First-principles data

Crystal; Case; Functional; Remark; Bader charge of the reacting N atom in the activated complex [e]; Bader charge of the reacting F atom in the activated complex [e]
β-Si3N4(0001) with 6.0 F and 6.0 NH per nm²; "etch step (*N)SiF3 + *Si-F → *N-*Si + SiF4(g), where the two that stay were already bonded before the step (SiF4 leaving, with a neighbour's F; once the site has reacted with 2 HF), 1.50 nm² cell"; r²SCAN+rVV10; the saddle covers only part of the step; -2.24; -0.87